DFT results

r²SCAN+rVV10 predicts that substitutional Re on the Sb site (next to 6 Se) in Sb2Se2Te in No. 160 (7.14% Re-doped) has a total spin moment per cell of 2 μB and a maximum local spin moment of 1.280 μB.
rVV10 predicts that substitutional As on the S site (next to 1 Hf and 2 Ta) in HfPt2S10Ta2 in No. 2 (1-in-20 replacement) has a substitutional energy of 1.81 eV.
MS-PBEl predicts that PSU in No. 129 has a D(E) averaged from about 0.4 eV below to about 0.4 eV above EF of 1.482 states/eV per atom, a DOS spin polarization near EF of 78.92 % and a maximum local spin moment of 2.108 μB. Experimentally, it has an ordered moment of 1.6 μB (ZrSiS type, for U).
AM05 gives a neutral Ni-on-Ag antisite defect in AgNiS4 in No. 13 (24-atom supercell, referenced to the pure elements) (remark: doubtful: it includes the strain energy of another functional's geometry) an energy of formation of -0.01 eV.
DFT-PBEsol gives AsCuPdSbSr in No. 129 a D(E) averaged from about 0.2 eV below to about 0.2 eV above EF of 0.393 states/eV per atom.
DFT-PBEsol predicts that NbV2Mo in P4/mmm has a stiffness matrix element C13 of 152.2 GPa, a stiffness matrix element C33 of 303.0 GPa, a stiffness matrix element C44 of 11.65 GPa, a Poisson's ratio (Hill) of 0.438, a longitudinal sound velocity vl (polycrystalline) of 5.447 km s⁻¹ and a polycrystalline shear wave velocity of 1.812 km s⁻¹.
DFT (r2SCAN) gives face-centered cubic ruthenium(110) (4.0 Å thin film) a mean nearest-neighbour (NN) spacing of 2.494 angstrom, a separation of the film's two opposite outermost atomic planes of 2.432 angstrom and a shortest interatomic distance of 2.432 angstrom.
DFT-PBEsol predicts that Li substituting for Ti in corundum-type Ti2O3 in R-3c (1 in 16) has a substitutional energy of 0.16 eV.
r²SCAN+SOC gives a neutral vacant Cu site in CuGe2La2Pd in No. 187 (24-atom supercell, referenced to the pure elements) an energy of formation of 1.02 eV.
optB88-vdW predicts that Ta2W(0001) in No. 164 (8.5 Å thin film) (remark: doubtful: it includes the strain energy of another functional's geometry) has a surface energy σ of 2.95 J/m2.
HISS gives GaIn3N5Sc(11-20) in No. 160 (5.2 Å thin film) (remark: doubtful: it includes the strain energy of another functional's geometry) a surface energy σ of 1.66 J/m2.
DFT (r2SCAN) gives La2PtCu3 in Fmmm a cell length a of 7.778 angstrom, a b lattice parameter of 8.702 angstrom and a c-axis lattice parameter of 14.94 angstrom.
PET-OMat-S (machine-learned potential) gives substitutional Nb on the Fe site (8-fold site) in Fe5Si3 in No. 193 (1-in-20 replacement) a substitutional energy of 1.86 eV.
DFT-PBEsol predicts that Ni5Rh3 in No. 119 has a D(E) averaged from about 0.4 eV below to about 0.4 eV above EF of 1.649 states/eV per atom, a DOS spin polarization near EF of -20.15 % and a maximum local spin moment of 0.639 μB.
DFT (LDA) predicts that the (010) surface of Sc6Se2S3 in C2/m (16.4 Å film) has an E_vac − EF of 3.61 eV.
DFT (LDA) gives Sc2SbAsO6 in Pm (remark: doubtful: it includes the strain energy of another functional's geometry) an enthalpy of mixing ΔH_mix from the R3m end members ScAsO3 and ScSbO3 of 2.800 meV atom⁻¹.
DFT (r2SCAN) gives O8Sr2Zr3 in No. 12 a cell length a of 11.86 angstrom, a b lattice parameter of 6.581 angstrom and a c-axis lattice parameter of 5.493 angstrom.
WC predicts that a neutral vacant W site in CrMnNbW in No. 216 (32-atom supercell, referenced to the pure elements) (remark: doubtful: it includes the strain energy of another functional's geometry) has an energy of formation of 4.06 eV.
PET-MAD-S 1.6 (machine-learned potential) gives a neutral Mo-on-Cu antisite defect (next to 9 Al and 3 Mo) in Al8Cu2MoNb in No. 149 (36-atom supercell, referenced to the pure elements) an energy of formation of -1.00 eV.
DFT-PBEsol predicts that substitutional Fe on the Ni site in BiF5Ni in No. 15 (1-in-4 replacement) (remark: not the ground state) has a total spin moment per cell of 10 μB and a maximum local spin moment of 3.616 μB.
DFT (r2SCAN) predicts that InMg2Y3Zn3 in No. 38 has a D(E) averaged from about 0.4 eV below to about 0.4 eV above EF of 0.578 states/eV per atom and an enthalpy of mixing ΔH_mix from the P-62m end members MgYZn and InYZn of -27.45 meV atom⁻¹.
DFT-PBEsol gives the (11-20) surface of Fe3CoNi3 in R3m (4.9 Å film) an E_vac − EF of 4.39 eV.
r²SCAN+rVV10+SOC predicts that a neutral Sn-on-Ge antisite in In2SnGeTe4 in P2/m (32-atom cell, from the pure elements) has an energy of formation of -0.51 eV.
MS-PBEl gives Ti substituting for Bi in LuBiO3 in Pnma (25% Ti) a total spin moment per cell of 1 μB and a maximum local spin moment of 0.356 μB.